Simulation summary

Rb2SiO3 (P21/c) by r²SCAN -> me* at 25° from a 0.50 m_e, electron effective mass perpendicular to that direction 0.47 m_e
CuInUSe₃ (Cmcm) by r2SCAN+rVV10 -> electron effective mass along [001] 1.7 m_e, electron effective mass me* along the a direction 2.0 m_e, electron mass parallel to the b-axis 5.9 m_e
PmNpO₄ (P4/mbm) by r²SCAN -> ab-plane effective electron mass 3.2 m_e, electron effective mass along [001] 8.1 m_e
LiSb₄F₁₃ (I-4) by r²SCAN -> ab-plane effective electron mass 4.4 m_e, electron effective mass along [001] 1.1 m_e